First-principles data

We ran r2SCAN meta-GGA on Mn at the Σ5 (310)[001] symmetric tilt boundary in body-centred cubic Mo (substitutional (Mo replaced), solute loading 6.37 atoms per nm²) and found that its min. Mn-Mo interatomic distance, d_min is 2.47 Å, its minimum Mn–Mn separation is 3.15 Å, its Q_Bader of solute Mn is 0.08 e and its dilation normal to the GB plane relative to the clean GB is -0.15 Å.